According to r²SCAN, TiVH3 (space group Pmm2) has a theoretical density of 4.39 g/cm³, a cohesive energy per atom of 3.64 eV per atom and a DOS(EF) of 0.177 per eV per atom.